Ag2 Ga1 Mg6 (P3̄m1) | PBEsol | formation enthalpy -0.13 eV per atom